According to HSE06, PtPd2Au in R-3m (remark: doubtful: it includes the strain energy of another functional's geometry) has a formation enthalpy of -0.05 eV/atom. According to HSE06, Heusler ScPd2Sn in Fm-3m (remark: doubtful: it includes the strain energy of another functional's geometry) has a formation enthalpy of -1.08 eV/atom.